At the PBE bands corrected to HSE06 with PBE electron-phonon scattering, in an energy-diffusion equation level, a 20 um, 1.4E16/cm3 doped 3C-AlGaN2 drift region shows a field at which electrons ionise 10⁴ times per cm of 3.75 MV/cm.

According to PBE bands corrected to HSE06 with PBE electron-phonon scattering, in an energy-diffusion equation, a 1×10¹⁶ cm⁻³ doped, 10-µm-thick layer of 4H carbon has a field at which electrons ionise 10⁴ times per cm of 6.29 MV/cm.

At the PBE bands corrected to HSE06 with PBE electron-phonon scattering, in an energy-diffusion equation level, 4H-GaN with a thickness of 40 µm and a doping density of 2 × 10^15 cm^-3 shows a field at which electrons ionise 10⁴ times per cm of 3.99 MV/cm.

According to PBE bands corrected to HSE06 with PBE electron-phonon scattering, in an energy-diffusion equation, 4H-Al3GaN4 with a thickness of 9 µm and a doping density of 2 × 10^15 cm^-3 has a field at which electrons ionise 10⁴ times per cm of 6.31 MV/cm.